Simulation summary

Compound	Symmetry	Case	Method	Result
WPN	No. 156	-	DFT-PBEsol	GH 150.6 GPa; E_Hill 378.9 GPa; formation energy referenced to the P6̄m2 phases of WN₂ and WP₂ -64.30 meV/atom; ν_VRH 0.258; longitudinal sound velocity vl (polycrystalline) 6.655 km s⁻¹; vt (polycrystal) 3.799 km s⁻¹
Ru2Pt2NiAl5	P4mm	(110) surface, 6.5 Å film	DFT-PBE	surface formation energy 1.54 J/m²
K₃ClI₂	No. 164	S_I, 1 in every 8 substituted	PET-OMat-S (machine-learned potential)	substitutional energy 2.21 eV
GaAl₅P₃As₃	No. 156	-	DFT-r2SCAN	a-axis length 3.942 angstrom; c 19.32 angstrom